Calculations on Li<sub>3</sub>Si (space group Fm-3m, #225) with r2SCAN yield an E<sub>f</sub> of -0.22 eV per atom.
With r²SCAN+U, we obtain for MnVF<sub>6</sub> (space group Imma, #74) an atomic volume of 17.9 A^3/atom.